First-principles data

* Rb9Au3O2 (P-3m1): r2SCAN meta-GGA Bader volume averaged over Rb sites 32.9 Å3, Bader volume averaged over Au sites 60.4 Å3, Bader volume averaged over O sites 19.7 Å3
* CuMgPt2O6 (Cmmm): r2SCAN meta-GGA C44 18.0 GPa, C55 57.9 GPa, C66 76.0 GPa